Computed values

With HSE, we obtain for In$_5$N$_2$PSb$_2$ in #44 an electronic density of states near the Fermi level (within about 0.4 eV) of 0.069 states/eV per atom.
With HSE, we obtain for Hf3NbPd8 in C2/m (on the lattice of NbV3Pd8) an electronic density of states near the Fermi level (within about 0.4 eV) of 0.418 states/eV per atom.
With r²SCAN, we obtain for Ta4Cu3 in P6/mmm an electronic density of states near the Fermi level (within about 0.4 eV) of 0.774 states/eV per atom.
Calculations on ZrWN$_2$ in #174 with GGA-PBEsol yield an electronic density of states near the Fermi level (within about 0.4 eV) of 0.168 states/eV per atom, a Voigt–Reuss–Hill shear modulus of 164.1 GPa, a Young's modulus (Voigt–Reuss–Hill average) of 415.7 GPa, an elastic constant C$_{11}$ of 489.3 GPa, an elastic constant C$_{12}$ of 208.5 GPa and an elastic constant C$_{13}$ of 164.0 GPa.
With WC, we obtain for NbPd$_2$Al in #123 an electronic density of states near the Fermi level (within about 0.4 eV) of 0.608 states/eV per atom.
With GGA-PBEsol, we obtain for LiCa$_4$P$_3$N$_6$ in #229 (in the LiCa$_4$B$_3$N$_6$ lattice) an electronic density of states near the Fermi level (within about 0.4 eV) of 0.458 states/eV per atom.
With LDA (VWN), we obtain for AlB2-type MgB$_2$ in #191 an electronic density of states near the Fermi level (within about 0.4 eV) of 0.230 states/eV per atom.
Calculations on LaCuSi$_3$ in #42 with HSE03 yield an electronic density of states near the Fermi level (within about 0.4 eV) of 0.328 states/eV per atom.